## O vacancy with added 2 H near the interface of SiO2 on Si0.75Ge0.25(001) strained to Si, 0.3 Å deep in Si$_{0.75}$Ge$_{0.25}$, measured from interface 1
HISS results
remark: one site in one model; one charge is only metastable; the same calculation in HSE06 missed its lab check
thermodynamic charge transition level ε(+2/0) referenced to the Si$_{0.75}$Ge$_{0.25}$ valence band maximum: -0.78 eV
thermodynamic charge transition level ε(+1/0) referenced to the Si$_{0.75}$Ge$_{0.25}$ valence band maximum: -1.96 eV

## Si vacancy with added 2 H near the interface of pseudomorphic Si0.75Ge0.25 on Si(001), 3.4 Å deep in Si$_{0.75}$Ge$_{0.25}$, measured from interface 1
HISS results
remark: one site in one model; one charge is only metastable; the same calculation in HSE06 missed its lab check
thermodynamic charge transition level ε(-1/-2) referenced to the Si$_{0.75}$Ge$_{0.25}$ valence band maximum: 1.39 eV

## a Ge vacancy near the interface of HfO2/SiO2 on Si0.75Ge0.25(001) strained to Si, 7.3 Å into the Si0.75Ge0.25 from interface 4, the lower (001) face of Si0.75Ge0.25 against SiO2, at a site bonded to 1 Ge + 3 Si
TASK results
remark: one site in one model; one charge is only metastable; a nearby site is lower; a lower state of another sort isn't counted; the defect moves or rebonds away from this site; not converged with the cell's size; the same calculation in HSE06 missed its lab check
thermodynamic charge transition level ε(+1/0) referenced to the Si$_{0.75}$Ge$_{0.25}$ valence band maximum: -0.26 eV